{"compound": "zinc blende SiC", "system": "complex of a silicon monovacancy and a carbon-on-silicon antisite defect, ground-state configuration in each charge state", "method": "DFT-HSE06", "remark": "the spin is unsure; not checked against measurements", "Fermi level above E_V at which the stable charge state changes between 0 and -1, for a hydrostatic volume change of -1.5% [eV]": 1.478, "Fermi level above E_V at which the stable charge state changes between 0 and -1, for a hydrostatic volume change of +1.5% [eV]": 1.518, "charge transition level ε(0/-1) relative to the VBM at -2% biaxial strain in the (001) plane, most favorable defect orientation [eV]": 1.416, "charge transition level ε(0/-1) relative to the VBM at +2% biaxial strain in the (001) plane, most favorable defect orientation [eV]": 1.421, "Fermi level above E_V at which the stable charge state changes between 0 and -1, for the lowest-energy defect orientation at -1% strain under uniaxial stress along [110] [eV]": 1.426, "Fermi level above E_V at which the stable charge state changes between 0 and -1, for the lowest-energy defect orientation at +1% strain under uniaxial stress along [110] [eV]": 1.474}
{"compound": "h-BN", "space_group": "P63/mmc", "system": "Si on B's site next to a vacancy of B, at the measured lattice, charge -1, spin 1/2, about C1 symmetry, nucleus: N with 2 B at 1.40 Å, with the most spin", "method": "DFT-HSE06", "isotropic hyperfine parameter A_iso of ¹⁴N [MHz]": 104, "¹⁴N anisotropic hyperfine constant b (A∥ = a + 2b) [MHz]": 30.6, "quadrupolar coupling constant C_Q for nitrogen-14 [MHz]": 2.33, "nuclear quadrupole coupling asymmetry η": 0.05, "integrated spin magnetization in the atom's Voronoi volume [electrons]": 0.623, "s-orbital spin population in the atom's PAW sphere [electrons]": 0.044}